Calculated properties

| compound | symmetry | theory | remark | result | observed |
|---|---|---|---|---|---|
| monoclinic FeAsO$_4$ | P2/c, No. 13 | r2SCAN+U | - | density 5.56 g/cm³ | FeAsO4 (monoclinic, P21/c): density 4.32 g/cm³ (single crystal, specific gravity) |
| tetragonal BiMg$_{30}$O$_{32}$ | P4/mmm, No. 123 | r²SCAN | the magnetic order is undecided | largest atomic moment 0.21 μB; magnetisation 0.02 T; lead of parallel spins over the best other order 0.0 meV per magnetic atom | - |
| Ba5Bi6O18 | C2/c | r²SCAN | - | shear modulus 62 GPa; Young's modulus 158 GPa | - |
| orthorhombic CuInTeS | I2$_1$2$_1$2$_1$, No. 24 | r2SCAN+rVV10 | - | density 5.58 g/cm³; energy above competing phases 47 meV/atom; cohesive energy 3.53 eV/atom | - |
| CsSrAsSe4 | P21 | HSE | - | calculated band gap 2.1 eV | - |
| SiSe2 | I-42d | HISS | - | calculated band gap by HISS 3.80 eV; calculated excess of the least direct gap over the band gap by HISS 0.08 eV | SiSe2 (phase not stated): band gap 2.4 eV |
| triclinic KFePtO$_4$ | P-1, No. 2 | Boltzmann equation in r2SCAN+U | - | share of the lattice thermal conductivity that is tunnelling between modes at 300 K by the Boltzmann equation in r2SCAN+U 3.81 %; mean width of the phonons, as a share of their frequency, in r2SCAN+U at 300 K 1.5 % | - |
| orthorhombic CsGaSb4 | Pnma, orthorhombic | r²SCAN | - | shear modulus 16 GPa; Young's modulus 39 GPa | - |